Computed values

According to r2SCAN, Nb2Cd2O7 (space group Ima2, no. 46) has an energy above hull of 11 meV/atom, a cohesive energy of 5.52 eV/atom and a density of 6.16 g/cm³. Experiment gives Nb2Cd2O7 (cubic, Fd-3m) a density of 6.28 g/cm³ (298 K).